Cr3W2 (No. 12) by r²SCAN => Cr-site bond distance averaged over the first neighbor shell 2.715 Å
Cr3Te4 (No. 12) by GGA-PBEsol => Cr-site bond distance averaged over the first neighbor shell 2.713 Å